Computed values

crystal, space group, method, result
CaLa2P2, P4/mbm, r2SCAN+rVV10, field gradient Vzz (Ca) -0.40 ×10²¹ V/m²; field gradient's asymmetry (Ca) 0.00; quadrupole coupling size (Ca) 0.397 MHz; highest NQR line (Ca) 0.085 MHz; field gradient Vzz (La) -12.6 ×10²¹ V/m²; field gradient's asymmetry (La) 0.12
Al4Pd3La2Ge, "P-4m2, no. 115", r2SCAN meta-GGA, states at the Fermi level 0.59 per eV per atom
ZnAuAg, "P-6m2, no. 187", r2SCAN meta-GGA, mean Bader charge (Ag) 0.08 e; mean Bader charge (Au) -0.51 e; mean Bader charge (Zn) 0.43 e
Cm2SiO4(CO3), "P-1, no. 2", r2SCAN shifted to the HSE06 gap, refractive index at 589 nm (at 15° from c) 1.81; refractive index at 589 nm (at 26° from b) 1.88; refractive index at 589 nm (at 39° from a) 1.89
Hf4MgSe8, "C2/m, no. 12", r2SCAN meta-GGA, volume 24.2 Å³/atom
NH4PO2N2H4, P21/c, r2SCAN+rVV10, mean Bader basin volume (P) 3.2 Å³; mean Bader basin volume (O) 17.4 Å³; mean Bader basin volume (N) 17.9 Å³; mean Bader basin volume (H) 2.9 Å³
Al2ZnAg, "P4mm, no. 99", r2SCAN meta-GGA, volume 15.9 Å³/atom
Ga2IrCr, "Fm-3m, no. 225", r2SCAN meta-GGA, states at the Fermi level per eV per atom of its element (Cr 3d) 0.76; states at the Fermi level per eV per atom of its element (Ir 5d) 0.45; states at the Fermi level per eV per atom of its element (Ga 4s) 0.063; states at the Fermi level per eV per atom of its element (Ga 4p) 0.13